BaPt2 [#227]; PBEsol + SOC; ω_p 3.5 eV; rms Fermi velocity 0.44 ×10⁶ m/s; ω_log 10 meV; α²F(ω)/ω-weighted RMS phonon energy 11 meV; λ⟨(ħω)²⟩ 41 meV²; energy below which phonons contribute 50% of the EPC constant λ 11 meV
ZrMoGe [#62]; DFT-r2SCAN; plasma energy ħω_p along a 3.3 eV; ω_p (E ∥ b) 2.5 eV; c-axis plasma frequency 3.1 eV
La5Ru3Al2 [#199]; DFT-r2SCAN; ω_p 2.1 eV; rms Fermi velocity 0.26 ×10⁶ m/s; sum of the spin-up and spin-down DOS at the Fermi energy 0.61 per eV per atom; EPC constant λ 0.66; electron–phonon transport coupling constant λ_tr 0.67; phonon energy at which the cumulative transport electron-phonon coupling reaches half its total 8.8 meV
Re3N [#187]; PBEsol + SOC; plasma energy ħω_p along a 5.6 eV; c-axis plasma frequency 6.9 eV
Sc4RhIr2 [#166]; PBEsol + SOC; plasma energy ħω_p along a 3.2 eV; c-axis plasma frequency 3.7 eV
Co3InN [#221]; DFT-PBEsol; majority-spin plasma energy 2.6 eV; majority-spin density of states at the Fermi level 0.25 per eV per atom; electron-phonon coupling strength in the majority-spin channel 0.35; electron–phonon transport coupling constant λ_tr for majority-spin carriers 0.33; spin-resolved plasma frequency (minority channel) 2.2 eV; Fermi-level DOS of minority-spin electrons 0.36 per eV per atom
Li4RhH4 [I4/m]; DFT-r2SCAN; plasma energy ħω_p along a 3.5 eV; c-axis plasma frequency 4.9 eV
Ca2Pt3Zn [#166]; DFT-r2SCAN; ω_p 4.0 eV; rms Fermi velocity 0.61 ×10⁶ m/s; ω_log 12 meV; α²F(ω)/ω-weighted RMS phonon energy 14 meV; λ⟨(ħω)²⟩ 41 meV²; energy below which phonons contribute 50% of the EPC constant λ 12 meV
MnNb3S6 [#182]; DFT-PBEsol; majority-spin plasma energy 1.3 eV; majority-spin density of states at the Fermi level 0.34 per eV per atom; electron-phonon coupling strength in the majority-spin channel 0.56; electron–phonon transport coupling constant λ_tr for majority-spin carriers 0.61; spin-resolved plasma frequency (minority channel) 0.70 eV; Fermi-level DOS of minority-spin electrons 0.025 per eV per atom
Sc3Se4 [Cmmm]; DFT-r2SCAN; plasma energy ħω_p along a 3.5 eV; ω_p (E ∥ b) 3.1 eV; c-axis plasma frequency 3.6 eV
Zr6ON [#148]; DFT-r2SCAN; ω_p 2.5 eV; rms Fermi velocity 0.29 ×10⁶ m/s; sum of the spin-up and spin-down DOS at the Fermi energy 0.54 per eV per atom; EPC constant λ 0.35; electron–phonon transport coupling constant λ_tr 0.36; phonon energy at which the cumulative transport electron-phonon coupling reaches half its total 20 meV
Ti8ON4 [#115]; DFT-r2SCAN; plasma energy ħω_p along a 2.9 eV; c-axis plasma frequency 3.0 eV
Ti6CN [P-31c]; DFT-r2SCAN; ω_p 1.8 eV; rms Fermi velocity 0.14 ×10⁶ m/s; ω_log 22 meV; α²F(ω)/ω-weighted RMS phonon energy 31 meV; λ⟨(ħω)²⟩ 780 meV²; energy below which phonons contribute 50% of the EPC constant λ 22 meV
Y4Ru3Zn [P4/mmm]; DFT-r2SCAN; ω_p 4.4 eV; rms Fermi velocity 0.54 ×10⁶ m/s; sum of the spin-up and spin-down DOS at the Fermi energy 0.52 per eV per atom; EPC constant λ 0.23; electron–phonon transport coupling constant λ_tr 0.23; phonon energy at which the cumulative transport electron-phonon coupling reaches half its total 14 meV
BaPt2Ga4 [#71]; PBEsol + SOC; ω_p 4.8 eV; rms Fermi velocity 0.68 ×10⁶ m/s; sum of the spin-up and spin-down DOS at the Fermi energy 0.35 per eV per atom; EPC constant λ 0.36; electron–phonon transport coupling constant λ_tr 0.36; phonon energy at which the cumulative transport electron-phonon coupling reaches half its total 12 meV
Mo2C [#166]; DFT-r2SCAN; ω_p 6.1 eV; rms Fermi velocity 0.61 ×10⁶ m/s; ω_log 25 meV; α²F(ω)/ω-weighted RMS phonon energy 35 meV; λ⟨(ħω)²⟩ 640 meV²; energy below which phonons contribute 50% of the EPC constant λ 23 meV
delafossite CoPtO2; PBEsol + SOC; ω_p 4.4 eV; rms Fermi velocity 0.89 ×10⁶ m/s; ω_log 17 meV; α²F(ω)/ω-weighted RMS phonon energy 22 meV; λ⟨(ħω)²⟩ 27 meV²; energy below which phonons contribute 50% of the EPC constant λ 16 meV
HoRh2Ge2 [#139]; DFT-r2SCAN; plasma energy ħω_p along a 3.5 eV; c-axis plasma frequency 5.3 eV
YFeCo3B [P6/mmm]; DFT-PBEsol; Drude plasma frequency for carriers of each spin separately 1.3 eV; N(E_F) per spin 0.48 per eV per atom; EPC constant λ (each spin) 0.51; λ_tr (each spin) 0.44
Ta4C3 [#160]; DFT-r2SCAN; ω_p 2.0 eV; rms Fermi velocity 0.33 ×10⁶ m/s; ω_log 27 meV; α²F(ω)/ω-weighted RMS phonon energy 45 meV; λ⟨(ħω)²⟩ 580 meV²; energy below which phonons contribute 50% of the EPC constant λ 20 meV
B2 MgAu [Pm-3m]; DFT-r2SCAN; ω_p 9.0 eV; rms Fermi velocity 1.43 ×10⁶ m/s; sum of the spin-up and spin-down DOS at the Fermi energy 0.26 per eV per atom; EPC constant λ 0.39; electron–phonon transport coupling constant λ_tr 0.43; phonon energy at which the cumulative transport electron-phonon coupling reaches half its total 6.7 meV
LaScNi2Si2 [#164]; DFT-r2SCAN; plasma energy ħω_p along a 4.0 eV; c-axis plasma frequency 3.4 eV
Pt2PdIn [#123]; PBEsol + SOC; plasma energy ħω_p along a 4.1 eV; c-axis plasma frequency 3.8 eV
La2Y2Rh3 [#199]; DFT-r2SCAN; ω_p 2.4 eV; rms Fermi velocity 0.31 ×10⁶ m/s; sum of the spin-up and spin-down DOS at the Fermi energy 0.57 per eV per atom; EPC constant λ 0.63; electron–phonon transport coupling constant λ_tr 0.62; phonon energy at which the cumulative transport electron-phonon coupling reaches half its total 6.2 meV